DFT results

Formula  Space group  System  Functional  Remark  Surface energy [J/m2]
NiBi2  Pa-3  (001) surface, 9.7 Å film  HSE06 hybrid DFT  doubtful: it includes the strain energy of another functional's geometry  0.33
Mn<sub>4</sub>CuAl<sub>5</sub>(110)  P4/mmm, no. 123  7.8 Å film  r2SCAN meta-GGA  doubtful  1.63
BaMgIn<sub>3</sub>(100)  I-4m2, no. 119  4.8 Å film  r2SCAN meta-GGA  -  0.69
BaCuSnSb(100)  Cmcm, no. 63  11.8 Å film  r2SCAN meta-GGA  -  0.71
La<sub>3</sub>Pt<sub>4</sub>Ge<sub>2</sub>(001)  C2/m, no. 12  16.5 Å film  HSE06 hybrid DFT  doubtful: it includes the strain energy of another functional's geometry  0.86
MnP-type PdGe(110)  Pnma, no. 62  6.1 Å film  SOGGA  doubtful: it includes the strain energy of another functional's geometry  1.46
OsRuP4  P2/m  (110) surface, 12.6 Å film  vdW-DF-cx  doubtful: it includes the strain energy of another functional's geometry  2.01
MgPb4Se5  C2/m  (100) surface, 12.2 Å film  PET-OMAD-S (machine-learned potential)  -  0.42
U<sub>2</sub>Ni<sub>2</sub>In(100)  P4/mbm, no. 127  3.7 Å film  BEEF-vdW  doubtful: it includes the strain energy of another functional's geometry  1.56
CaCo<sub>2</sub>SiP(100)  I4mm, no. 107  5.7 Å film  DFT-LDA  doubtful: it includes the strain energy of another functional's geometry  1.96
Y<sub>2</sub>GaSi<sub>2</sub>(100)  Immm, no. 71  8.0 Å film  DFT (PBEsol)  -  1.46
Mg<sub>3</sub>Y<sub>3</sub>Au<sub>2</sub>Ga(10-10)  P-62m, no. 189  13.1 Å film  MACE-MPA-0 (machine-learned potential)  -  1.03